Calculations on Al(CH3)3I adsorbed on the Al-terminated (110) surface of γ-TiAl with rev-vdW-DF2 yield a minimum bond length from adsorbed-species carbon to surface aluminum of 2.46 Å, a minimum bond length from adsorbed-species iodine to surface aluminum of 2.76 Å, a longest aluminum-carbon bond length in the adsorbate of 2.05 Å and a length of the Al–I bond in the adsorbed state of 2.85 Å.

Calculations on CN/θ-CuAl2(001) (Al-terminated) with rev-vdW-DF2 (remark: the surface itself rearranges) yield a minimum bond length from adsorbed-species carbon to surface aluminum of 2.02 Å, a minimum bond length from adsorbed-species nitrogen to surface aluminum of 1.94 Å and a length of the C–N bond in the adsorbed state of 1.18 Å.

With rev-vdW-DF2, we obtain for CH3CCH adsorbed on Al/Ni-terminated NiAl(110) precovered with 12.8 Al per nm² (0.94 nm² cell) a minimum bond length from adsorbed-species carbon to surface aluminum of 2.00 Å, a length of the C–H bond in the adsorbed state of 1.10 Å and a max. C-C bond length (adsorbate) of 1.51 Å.

With rev-vdW-DF2, we obtain for surface-bound CH3CCC(CH3)O on aluminum-terminated RuAl(100) a minimum bond length from adsorbed-species carbon to surface aluminum of 2.03 Å, a minimum bond length from adsorbed-species oxygen to surface aluminum of 1.82 Å, a max. C-C bond length (adsorbate) of 1.51 Å and a length of the C–O bond in the adsorbed state of 1.36 Å.

Calculations on surface-bound CH2NH2 on aluminum-terminated Al3Ti(110) with rev-vdW-DF2 yield a minimum bond length from adsorbed-species carbon to surface aluminum of 2.05 Å, a minimum bond length from adsorbed-species nitrogen to surface aluminum of 2.03 Å, a length of the C–H bond in the adsorbed state of 1.10 Å, a length of the C–N bond in the adsorbed state of 1.51 Å and a length of the N–H bond in the adsorbed state of 1.03 Å.

With rev-vdW-DF2, we obtain for the CNH adsorbate on the Al/Sc-terminated Al3Sc(111) facet a minimum bond length from adsorbed-species carbon to surface aluminum of 1.95 Å, a minimum bond length from adsorbed-species carbon to surface scandium of 2.35 Å, a minimum bond length from adsorbed-species nitrogen to surface aluminum of 2.05 Å, a minimum bond length from adsorbed-species nitrogen to surface scandium of 2.32 Å, a length of the C–N bond in the adsorbed state of 1.52 Å and a length of the N–H bond in the adsorbed state of 1.03 Å.